Calculated properties

wolframite-type MnMoO4 (ion: H, by: interstitial, directions: 1) was studied in a search for hops corrected in HSE06 (with a learned potential, which alone relaxed some or all structures) (remark: here with no correction for the supercell's size), where its HSE06-calculated migration energy Em of H_i along the easiest route equals 0.892 eV.

LiNbO3-type O3SnZn (space group R3c, No. 161) was studied in HSE06 (on a learned potential's structures, which DFT didn't relax again where its forces were small, with any size correction from that potential's own relaxations, and in HSE06's lattice), where its HSE06-calculated migration energy Em of H_i along the easiest route equals 0.851 eV.

Within a search for hops corrected in HSE06 (with a learned potential, which alone relaxed some or all structures), GdNbO4 (space group C2/c, No. 15) (ion: H, by: interstitial, directions: 1) is found to have a HSE06-calculated migration energy Em of H_i along the easiest route of 0.411 eV.

BaCr2O4 (space group Pmmn) was studied in HSE06 (on a learned potential's structures, which DFT didn't relax again where its forces were small, with any size correction from that potential's own relaxations, and in HSE06's lattice), where its HSE06-calculated migration energy Em of H_i along the easiest route equals 0.556 eV.